First-principles data

freestanding Hf$_{0.5}$Zr$_{0.5}$O$_2$ membrane with (112) faces and 8 cation layers, derived from the tetragonal P42/nmc polymorph, indexed on a 3.6 × 3.6 × 5.2 Å cell, Hf and Zr in alternate planes, with 3 H2O taken up on each face per 37 Å² cell
functional: r2SCAN on r2SCAN+rVV10 geometries
remark: the same calculation in r2SCAN+rVV10 missed its lab check; it may have no barrier to the lower form; rough, as the bare film leaves this phase; only metastable
adsorption energy per H$_2$O relative to the bare film (negative if favorable): -1.416 eV

freestanding ZrO$_2$ membrane with (100) faces and 8 cation layers, derived from the tetragonal P42/nmc polymorph, indexed on a 3.6 × 3.6 × 5.2 Å cell, with 1 × (3 O replaced by 2 N) on each face per 37 Å² cell
functional: r2SCAN+rVV10
remark: not checked against measurements; it may have no barrier to the lower form; rough, as the bare film leaves this phase; only metastable
total energy change from the clean film per replacement of 3 O by 2 N, with NH$_3$ uptake and H$_2$O release (exothermic if negative): 5.016 eV

a free-standing (111) film of 3 cation layers cut from polar orthorhombic (Pca21) HfO2, polar axis c, with 4 H2O taken up on each face per 45 Å² cell
functional: r2SCAN on r2SCAN+rVV10 geometries
remark: the same calculation in r2SCAN+rVV10 missed its lab check; includes the effect of the field from its faces' net charge
adsorption energy per H$_2$O relative to the bare film (negative if favorable): -1.188 eV